DFT results

h-BN [P63/mmc], C on B's site next to interstitial H, at the measured lattice, charge 0, C3v symmetry
functional: HSE
H–C bond length at the defect: 1.086 Å